First-principles data

When the reaction AlHMe2 → AlHMe* + Me* (AlHMe2 = hydridodimethylaluminium) at a full inhibitor layer of butanethiol (bound by BuSH → C4H9S* + ½ H2; 6.1 per nm²) on clean Cu(111) (1.48 nm² cell, gas at 10 Pa) is calculated with transition-state theory on r²SCAN+rVV10 (remark: not checked against measurements; from a constrained structure, not a true saddle; the inhibitors move aside, over an unknown barrier; the top may be a constrained point on the way into the layer; with estimated vibrations), the log10 of the prefactor of the reaction from the adsorbed state in s⁻¹ (250 °C) is 12.1 and the log10 of the rate constant of the reaction from the adsorbed state in s⁻¹ (250 °C) is -6.1.